Computed values

BeMn3V3Ge2 (space group P-62m, no. 189) | DFT (r2SCAN) | magnetic moment per atom 0.00 Bohr magnetons per atom